With PET-OMat-S (machine-learned potential), we obtain for Ag2PdSn (P3m1) (remark: without LO-TO splitting) a highest phonon wavenumber at q = 0 (without LO–TO splitting) of 185 cm⁻¹.